Computed values

When triclinic C6H12N2S4 (P-1) is calculated with LDA (remark: doubtful: the gap is so narrow that the bands may be inverted), the orientationally averaged effective hole mass (harmonic average) is 1.431 m₀.